Calculated properties

With GW (G0W0 from r²SCAN), we obtain for CuZn₂AlSe₄ (I4̄2m) a quasiparticle weight at valence top of 0.73 and a quasiparticle weight at conduction bottom of 0.81. Calculations on TiZn5 (Cmmm) with r2SCAN meta-GGA yield an elastic constant (C44) of 62.0 GPa, an elastic constant (C55) of 58.1 GPa and an elastic constant (C66) of 79.2 GPa.